BiSiSe2 (R-3m) by r²SCAN+rVV10 → atomic volume 24.4 Å^3/atom
cubic BAs (F-43m) by DFT (r2SCAN) → magnetic moment per atom 0.00 μ_B/atom
β-PtI2 (P21/c) by Boltzmann equation in r²SCAN+rVV10 → fractional contribution of intermode tunnelling to κph at T = 300 K from the phonon Boltzmann equation in r2SCAN 2.63 %, κL,max/κL,min at 300 K (r2SCAN, BTE) 2.31, smallest principal value of the lattice thermal conductivity tensor at 300 K from the Boltzmann transport equation with r²SCAN 0.86 W/(m·K), r2SCAN BTE mode-averaged phonon linewidth normalized by frequency at 300 K 1.18 %, orientation-averaged phonon thermal conductivity at 300 K from r²SCAN Boltzmann transport calculations 1.42 W/(m·K)
C15 Laves phase BaPd2(100) surface (Fd-3m) by DFT (r2SCAN) → work function Φ 2.73 eV
PrCuIn (P-62m) by phonons alone in r²SCAN, at 300 K → electron mean free path λ at 300 K (r2SCAN) 4.1 nm
Ti2Ta3C4O (R-3m) by DFT (r2SCAN) → atomic volume 10.7 Å^3/atom
β-PbO2 (P42/mnm) by time-dependent r²SCAN → position of the main maximum of −Im(1/ε) in TD-DFT 19.2 eV
MgIn4Se7 (C2) by HSEsol → atomic volume 28.1 Å^3/atom